{"formula": "PdO2", "sg": "I41/amd, #141", "case": "-1.5% axial strain in the [001] direction", "xc": "DFT (r2SCAN)", "density of states within about 0.2 eV of the Fermi energy [states/eV per atom]": 0.448}
{"formula": "SnMoS2Se2", "case": "nanosheet", "xc": "DFT (r2SCAN)", "remark": "doubtful", "density of states within about 0.2 eV of the Fermi energy [states/eV per atom]": 0.331}
{"formula": "CoPdB", "sg": "Ima2, #46", "xc": "BLYP", "density of states within about 0.2 eV of the Fermi energy [states/eV per atom]": 0.915, "spin polarisation near the Fermi level [%]": -41.83, "largest local magnetic moment (spin contribution) [μ_B]": 0.824}
{"formula": "Ca3Pb", "sg": "Pm-3m, #221", "case": "-1.6% axial strain in the [001] direction", "xc": "AM05", "remark": "doubtful", "density of states within about 0.2 eV of the Fermi energy [states/eV per atom]": 0.287}
{"formula": "HfTiSe2Te2", "case": "nanosheet", "xc": "DFT (PBEsol)", "density of states within about 0.2 eV of the Fermi energy [states/eV per atom]": 0.271}
{"formula": "L12 YAl3", "xc": "DFT (PBE)", "density of states within about 0.2 eV of the Fermi energy [states/eV per atom]": 0.316, "mean Fermi velocity ⟨vF⟩ [10⁵ m/s]": 7.780}
{"formula": "TaMoSe4", "sg": "P-6m2", "case": "on the lattice of TaMoS4", "xc": "DFT (PBE)", "density of states within about 0.2 eV of the Fermi energy [states/eV per atom]": 0.465}
{"formula": "V2HfSi", "sg": "Fm-3m, #225", "case": "+3% axial strain in the [001] direction", "xc": "r2SCAN+rVV10", "remark": "doubtful", "density of states within about 0.2 eV of the Fermi energy [states/eV per atom]": 0.868, "mean Fermi velocity ⟨vF⟩ [10⁵ m/s]": 2.084}